Simulation summary

When the gas-phase abstraction RhCl(CO)2 + GeH3 → Rh(CO)2 + GeH3Cl is calculated with ωB97M-V//ωB97X-D3(BJ) (remark: this method missed its lab check on activation energies; the saddle lies below the separated products), the activation enthalpy at 298 K relative to the separated reactants on the doublet surface is -84.8 kJ mol⁻¹.
When the gas-phase ligand exchange SiBr4 + TiCl4 → SiBr3Cl + TiBrCl3 is calculated with PW6B95-D3(BJ)//ωB97X-D3(BJ) (remark: not checked against measurements), the enthalpic barrier at 298 K from infinitely separated reactants along the singlet reaction path is 106.7 kJ mol⁻¹.
When the gas-phase ligand-exchange reaction SnH<sub>2</sub>(CH<sub>3</sub>)<sub>2</sub> + AlH<sub>3</sub> → SnH<sub>3</sub>(CH<sub>3</sub>) + AlH<sub>2</sub>(CH<sub>3</sub>) is calculated with CCSD(T)//ωB97X-D3(BJ) (remark: not checked against measurements; its basis overbinds saddles with such heavy atoms, so the barrier is probably too low), the enthalpic barrier at 298 K from infinitely separated reactants along the singlet reaction path is 34.7 kJ mol⁻¹.
When SiH<sub>3</sub>N(CH<sub>3</sub>)<sub>2</sub> + NH<sub>2</sub> → SiH<sub>3</sub>N(CH<sub>2</sub>)(CH<sub>3</sub>) + NH<sub>3</sub> (abstraction, gas phase) is calculated with PW6B95-D3(BJ)//ωB97X-D3(BJ) (remark: the same calculation in ωB97M-V missed its lab check on activation energies), the activation enthalpy at 298 K relative to the separated reactants on the doublet surface is 3.9 kJ mol⁻¹.
When Rh(CH<sub>2</sub>CHCH<sub>2</sub>)<sub>3</sub> + CH<sub>3</sub>SH → Rh(CH<sub>2</sub>CHCH<sub>2</sub>)<sub>2</sub>(CH<sub>3</sub>S) + CH<sub>3</sub>CHCH<sub>2</sub> (gas-phase protonolysis) is calculated with r2SCAN-D4//ωB97X-D3(BJ) (remark: the same calculation in ωB97M-V missed its lab check on activation energies), the enthalpic barrier at 298 K from infinitely separated reactants along the singlet reaction path is -3.7 kJ mol⁻¹.
We ran ωB97M-V//ωB97X-D3(BJ) on the gas-phase abstraction by CH<sub>3</sub> from Hf(N(CH<sub>3</sub>)<sub>2</sub>)4, giving Hf(CH<sub>3</sub>NCH<sub>2</sub>)(N(CH<sub>3</sub>)<sub>2</sub>)3 + CH<sub>4</sub> (remark: this method missed its lab check on activation energies) and found that its activation enthalpy at 298 K relative to the separated reactants on the doublet surface is 32.9 kJ mol⁻¹.
When the gas-phase protolysis MoO2(acac)2 + H2O2 → MoO2(acac)(OOH) + Hacac (Hacac: acetylacetone (enol), acac: acetylacetonate) is calculated with ωB97M-V//ωB97X-D3(BJ) (remark: this method missed its lab check on activation energies; the saddle lies below the separated products), the enthalpic barrier at 298 K from infinitely separated reactants along the singlet reaction path is -0.1 kJ mol⁻¹.
When the gas-phase reaction MoOCl4 + Si(CH3)(OSiH3)3 → Mo(OSi(OSiH3)3)(CH3)Cl4 (second reactant: a molecular model of a methyl; surface modeled: a low-k organosilicate) is calculated with PBE0-D3(BJ)//ωB97X-D3(BJ) (ωB97X-V for some structures) (remark: not checked against measurements; a lower saddle may exist), the enthalpic barrier at 298 K from infinitely separated reactants along the singlet reaction path is 202.0 kJ mol⁻¹.
We ran PBE0-D3(BJ)//ωB97X-D3(BJ) on the gas-phase reaction of the iridium amidinate complex Ir(Me-amd)(CO)<sub>2</sub> with atomic chlorine to form Ir(CH<sub>3</sub>NC(CH<sub>2</sub>)NCH<sub>3</sub>)(CO)<sub>2</sub> and HCl (Me-amd: N,N'-dimethylacetamidinate) (remark: the same calculation in ωB97M-V missed its lab check on activation energies; the saddle lies below the separated products) and found that its activation enthalpy at 298 K relative to the separated reactants on the doublet surface is -46.2 kJ mol⁻¹.
We ran ωB97M-V//ωB97X-D3(BJ) on BBr<sub>2</sub>Cl + HCl → BBrCl<sub>2</sub> + HBr (gas-phase protonolysis) (remark: this method missed its lab check on activation energies) and found that its enthalpic barrier at 298 K from infinitely separated reactants along the singlet reaction path is 83.5 kJ mol⁻¹.
We ran PW6B95-D3(BJ)//ωB97X-D3(BJ) on the gas-phase ligand exchange between Sn(N(CH<sub>3</sub>)<sub>2</sub>)4 and BH<sub>3</sub> yielding SnH(N(CH<sub>3</sub>)<sub>2</sub>)3 and BH<sub>2</sub>N(CH<sub>3</sub>)<sub>2</sub> (remark: not checked against measurements) and found that its enthalpic barrier at 298 K from infinitely separated reactants along the singlet reaction path is -118.3 kJ mol⁻¹.
When the silylation channel of the gas-phase BBr<sub>3</sub> + SiH<sub>2</sub>Cl<sub>2</sub> reaction leading to BBr<sub>2</sub>SiHCl<sub>2</sub> + HBr is calculated with CCSD(T)//ωB97X-D3(BJ) (remark: not checked against measurements; its basis overbinds saddles with such heavy atoms, so the barrier is probably too low), the enthalpic barrier at 298 K from infinitely separated reactants along the singlet reaction path is 152.0 kJ mol⁻¹.
When the gas-phase abstraction Ru(chd)(CO)3 + O → Ru(cyclo[CH2CHCHCHCHCH])(CO)3 + OH (chd: 1,3-cyclohexadiene) is calculated with ωB97M-V//ωB97X-D3(BJ) (remark: this method missed its lab check on activation energies; the saddle lies below the separated products; a far lower saddle may exist), the activation enthalpy at 298 K relative to the separated reactants on the triplet surface is -78.5 kJ mol⁻¹.
When NbClF<sub>4</sub> + HCl → NbCl<sub>2</sub>F<sub>3</sub> + HF (gas-phase protonolysis) is calculated with PW6B95-D3(BJ)//ωB97X-D3(BJ) (remark: the same calculation in ωB97M-V missed its lab check on activation energies), the enthalpic barrier at 298 K from infinitely separated reactants along the singlet reaction path is 27.2 kJ mol⁻¹.
When Si(CH<sub>3</sub>)<sub>4</sub> + CH<sub>3</sub>CH<sub>2</sub>OH → Si(CH<sub>3</sub>)<sub>3</sub>(OCH<sub>2</sub>CH<sub>3</sub>) + CH<sub>4</sub> (gas-phase protonolysis) is calculated with r2SCAN-D4//ωB97X-D3(BJ) (remark: the same calculation in ωB97M-V missed its lab check on activation energies), the enthalpic barrier at 298 K from infinitely separated reactants along the singlet reaction path is 174.7 kJ mol⁻¹.
We ran PW6B95-D3(BJ)//ωB97X-D3(BJ) on the gas-phase protolysis WCl6 + PH3 → W(PH2)Cl5 + HCl (remark: the same calculation in ωB97M-V missed its lab check on activation energies) and found that its enthalpic barrier at 298 K from infinitely separated reactants along the singlet reaction path is 118.3 kJ mol⁻¹.
When the gas-phase abstraction SiH(N(CH3)2)3 + H → SiH(N(CH2)(CH3))(N(CH3)2)2 + H2 is calculated with PBE0-D3(BJ)//ωB97X-D3(BJ) (remark: the same calculation in ωB97M-V missed its lab check on activation energies), the activation enthalpy at 298 K relative to the separated reactants on the doublet surface is -4.3 kJ mol⁻¹.
We ran PBE0-D3(BJ)//ωB97X-D3(BJ) on SiCl<sub>2</sub>(OH)<sub>2</sub> + H<sub>2</sub>O → SiCl(OH)<sub>3</sub> + HCl (gas-phase protonolysis) (remark: the same calculation in ωB97M-V missed its lab check on activation energies; part of the path wasn't followed, so the barrier may be higher) and found that its enthalpic barrier at 298 K from infinitely separated reactants along the singlet reaction path is 45.9 kJ mol⁻¹.
We ran PW6B95-D3(BJ)//ωB97X-D3(BJ) on the gas-phase ligand-exchange reaction HfF<sub>4</sub> + SiCl(CH<sub>3</sub>)<sub>3</sub> → HfClF<sub>3</sub> + SiF(CH<sub>3</sub>)<sub>3</sub> (remark: not checked against measurements) and found that its enthalpic barrier at 298 K from infinitely separated reactants along the singlet reaction path is 29.0 kJ mol⁻¹.
When the gas-phase protolysis TaH2I3 + H2 → TaH3I2 + HI is calculated with ωB97M-V//ωB97X-D3(BJ) (remark: this method missed its lab check on activation energies; the saddle lies below the separated products), the enthalpic barrier at 298 K from infinitely separated reactants along the singlet reaction path is 128.1 kJ mol⁻¹.
We ran CCSD(T)//ωB97X-D3(BJ) on the gas-phase abstraction pathway from PtCl2(CO)2 + GeH3 to PtCl(CO)2 + GeH3Cl (remark: the same calculation in ωB97M-V missed its lab check on activation energies; strong spin-orbit coupling is left out; its basis overbinds saddles with such heavy atoms, so the barrier is probably too low) and found that its activation enthalpy at 298 K relative to the separated reactants on the doublet surface is -25.7 kJ mol⁻¹.
When the gas-phase ligand exchange Ni(dmap)2 + SiH(CH3)3 → NiH(dmap) + Si(CH3)3(OCH(CH2N(CH3)2)(CH3)) (dmap: 1-dimethylamino-2-propoxide) is calculated with r2SCAN-D4//ωB97X-D3(BJ) (remark: not checked against measurements; the saddle lies below the separated products), the enthalpic barrier at 298 K from infinitely separated reactants along the singlet reaction path is 58.3 kJ mol⁻¹.
We ran ωB97M-V//ωB97X-D3(BJ) on RhH(CO)<sub>4</sub> + NH<sub>2</sub> → Rh(CO)<sub>4</sub> + NH<sub>3</sub> (abstraction, gas phase) (remark: this method missed its lab check on activation energies) and found that its activation enthalpy at 298 K relative to the separated reactants on the doublet surface is -2.1 kJ mol⁻¹.
We ran PW6B95-D3(BJ)//ωB97X-D3(BJ) on the gas-phase silylation GeH4 + Si2Cl6 → GeH3SiCl3 + SiHCl3 (remark: not checked against measurements) and found that its enthalpic barrier at 298 K from infinitely separated reactants along the singlet reaction path is 250.1 kJ mol⁻¹.